Simulation summary

PET-MAD-S 1.6 (machine-learned potential) run on hexagonal InYGa intermetallic (space group #189) finished: minimum optical phonon frequency ω_min at the Γ point (imaginary modes negative) = 65.87 cm⁻¹
CHGNet 0.3.0+D3(BJ) (machine-learned potential) run on tetragonal C₄H₈I₄Sn (space group #114), at 3 GPa finished: minimum optical phonon frequency ω_min at the Γ point (imaginary modes negative) = -31.08 cm⁻¹
PET-OMat-S (machine-learned potential) run on orthorhombic Y₈C₂BiP₃ (space group #38) finished: minimum optical phonon frequency ω_min at the Γ point (imaginary modes negative) = -74.65 cm⁻¹
MACE-MPA-0 (machine-learned potential) run on KPtO6I (space group P312) finished: minimum optical phonon frequency ω_min at the Γ point (imaginary modes negative) = 93.27 cm⁻¹
MACE-MPA-0 (machine-learned potential) run on Pb5Mg2Se2Te5 (space group R3m) finished: minimum optical phonon frequency ω_min at the Γ point (imaginary modes negative) = 23.12 cm⁻¹
rVV10 run on tetragonal Nb₃S₂ (niobium sulfide) (space group #139) finished: minimum optical phonon frequency ω_min at the Γ point (imaginary modes negative) = 75.59 cm⁻¹
PBEsol run on orthorhombic Au₂Ag₆As (gold silver arsenide) (space group #71) finished: minimum optical phonon frequency ω_min at the Γ point (imaginary modes negative) = 45.38 cm⁻¹
PET-OMat-S (machine-learned potential) run on NbCo2Ir (space group Fm-3m) finished: minimum optical phonon frequency ω_min at the Γ point (imaginary modes negative) = 86.22 cm⁻¹